Simulation summary

crystal & space group & case & theory & average electron effective mass [mₑ] \\
\hline
monoclinic B$_{6}$As$_{5}$Sb & Cm & under biaxial strain of +2% in the (001) plane, other dimensions fixed & GLLB-SC & 0.30 \\
triclinic ordered CuZn$_{0.5}$Cd$_{0.5}$GaS$_{3}$ & P1 & biaxially strained by +1.2% in the (001) plane & DFT (r2SCAN) & 0.16 \\
PbHgSe2 & P3m1 & - & DFT (r2SCAN) & 0.15 \\
Li2CdSiSe4 & Pmn21 & - & DFT (r2SCAN) & 0.23 \\
3R-CuInO$_{2}$ & - & applied [0001]–[11$\bar{2}$0] shear of +1.12% & DFT (r2SCAN) & 0.51 \\
cubic Sr$_{3}$ZnO$_{4}$ (strontium zinc oxide) & Pm$\bar{3}$m & - & DFT (r2SCAN) & 0.15 \\
LuScH4F2 & I4/mmm, no. 139 & - & DFT (PBEsol) & 0.86 \\
monoclinic YAlN$_{2}$ (yttrium aluminum nitride) & C2/m & - & DFT (LDA) & 0.33 \\